compound; space group; case; theory; remark; result
Ge4S9; Pca21; -; the study of doping limits (r2SCAN+rVV10, against HSE06's band edges); -; p-type pinning level E_pin − E_VBM 0.16 eV
NaPd3Si2; Imm2; -; r²SCAN; -; heat of formation -0.63 eV atom⁻¹
rhombohedral Ca2Pt3O8; R-3m; -; HSE; -; computed E_g 2.92 eV
cubic Sc4GeSe3; Pm-3m; -; r2SCAN+rVV10; -; bulk modulus B_0 90 GPa
T1-phase NaNbO3; -; -; r²SCAN; -; total magnetic moment per atom 0.00 Bohr magnetons per atom
D8m W5Si3; -; (321) facet; DFT-LDA; -; surface energy per unit area 2.83 J/m2
trigonal InGeO3; P-31m; (0001) facet; band alignment in G0W0 (on r2SCAN's bands); about 0.5 eV more on a face of like energy; "G0W0 ionization potential 7.71 eV; G0W0 electron affinity 4.10 eV; E(O2/H2O) − E_VBM (G0W0, pH 7) 2.45 eV"
tetragonal Sr2CuFeO6; P4/mmm; -; r²SCAN; -; computed E_g 0.00 eV